Computed values

monoclinic ordered BiSbS₁.₅Te₁.₅ in Cm, monoclinic, neutral Sb vacancy (site 2 of 2), 30 atoms per supercell, pure elements as reference by r²SCAN (remark: doubtful: it includes the strain energy of another functional's geometry) => E_form 2.0 eV
rhombohedral Bi₂FeO₆Sc in R3, rhombohedral, neutral O self-interstitial, 30 atoms per supercell, pure elements as reference by GGA-PBEsol (remark: not the ground state) => E_form 1.3 eV
TiNiSi4 in R-3m, neutral Si-on-Ti antisite, 24-atom cell, from the pure elements by LAK (remark: doubtful: it includes the strain energy of another functional's geometry) => E_form 4.0 eV
fluorite-type cobalt disilicide, neutral Co self-interstitial, supercell size: 24 atoms, chemical potential limit: Si-rich by AM05 (remark: doubtful: it includes the strain energy of another functional's geometry) => E_form 1.1 eV
chalcopyrite copper indium diselenide, neutral Cu antisite on the In site, 32 atoms per supercell, pure elements as reference by PBE+D3 (remark: doubtful: it includes the strain energy of another functional's geometry) => E_form 1.1 eV
orthorhombic BaO₆PbTi₂ in Pmm2, orthorhombic, neutral interstitial H atom, 30 atoms per supercell, pure elements as reference by GGA-PBEsol => E_form 0.7 eV
cubic molybdenum(VI) oxide (MoO₃) in Pm3̄m, cubic, neutral interstitial Cu atom, supercell size: 32 atoms, chemical potential limit: O-rich by GGA-PBEsol => E_form 0.3 eV
orthorhombic Si₄TaTi₃ in Pmmm, orthorhombic, neutral Ti antisite on the Ta site, 32 atoms per supercell, pure elements as reference by MACE-MPA-0 (machine-learned potential) => E_form -0.7 eV
orthorhombic ordered Hf₀.₂₅Zr₀.₅Ti₀.₂₅O₂ in Cmmm, orthorhombic, neutral Ti antisite on the Zr site, 24 atoms per supercell, pure elements as reference by SevenNet-l3i5 (machine-learned potential) => E_form 0.9 eV
orthorhombic Al₄CoCu₂Ir in Cmm2, orthorhombic, neutral Ir antisite on the Cu site, 32 atoms per supercell, pure elements as reference by SevenNet-l3i5 (machine-learned potential) => E_form -0.8 eV
trigonal CN₂Ta₆ in P312, trigonal, neutral N vacancy (site 1 of 2), 27 atoms per supercell, pure elements as reference by GGA-PBEsol => E_form 4.1 eV
Pt5ZnP in P4/mmm, neutral Zn-on-P antisite, 28-atom cell, from the pure elements by GGA-PBE => E_form 1.8 eV
hcp copper in P6₃/mmc, hexagonal, neutral interstitial H atom, 36 atoms per supercell, pure elements as reference by GGA-PBE (remark: doubtful) => E_form 0.5 eV
BiSbTe2 in P3m1, neutral Sb vacancy (site 3 of 3), 36-atom cell, from the pure elements by SevenNet-l3i5+D3(BJ) (machine-learned potential) => E_form 1.3 eV
orthorhombic C₃NbTaTi in Imm2, orthorhombic, neutral C vacancy (site 2 of 3), 30 atoms per supercell, pure elements as reference by vdW-DF-cx (remark: doubtful: it includes the strain energy of another functional's geometry) => E_form 0.6 eV
trigonal ordered CuIn₀.₅Al₀.₅Se₂ in P3̄m1, trigonal, neutral In vacancy, 32 atoms per supercell, pure elements as reference by PET-OMat-S (machine-learned potential) => E_form 2.7 eV